Simulation summary

Ti₅Ge₂Si₃ (space group P2/m, no. 10), at 4.5 gigapascals; GGA-PBEsol; volume: 14.1 Å³/atom
Re₂Sn₂S₇Se (space group P3m1, no. 156); r2SCAN+rVV10; volume: 21.6 Å³/atom
FeInF₆ (space group R3̄m, no. 166); HISS (remark: not the ground state); magnetic moment: 0.62 μB/atom
In₂Al₄P₅Sb (space group P3m1, no. 156), +0.5% equibiaxial strain in (101̄0); r²SCAN; energy relative to the unstrained cell: 0.547 meV/atom; mean in-plane stress, positive in tension: 0.751 GPa
Rb₂MgMnF₆ (space group Fm3̄m, no. 225), opposite spins on successive (001) layers; r²SCAN; volume: 14.2 Å³/atom
Gd₂C (space group R3̄m, no. 166); r²SCAN; volume: 23.6 Å³/atom
NaLaZr₂O₆ (space group C2/c, no. 15); MACE-MPA-0 (machine-learned potential); formation energy: -3.21 eV/atom
C3H9ClPb (space group P21/m); HSE06+D3; volume: 12.0 Å³/atom